First-principles data

| Crystal | Space group | System | Theory | Remark | γ_surf [J m-2] |
|---|---|---|---|---|---|
| (010) double perovskite Ca2AlNbO6 surface | - | 8.1 Å thick film | GGA-PBEsol | - | 1.47 |
| (11-20) Ba1 Gd1 O2 surface | R-3m, rhombohedral | 3.5 Å thick film | r²SCAN | - | 0.59 |
| AuSb | R-3m | (11-20) surface, 8.2 Å film | rev-vdW-DF2 | doubtful: it includes the strain energy of another functional's geometry | 0.69 |
| (110) Hf1 N2 Sc1 surface | P4/mmm, tetragonal | 6.7 Å thick film | GGA-PBEsol | - | 1.60 |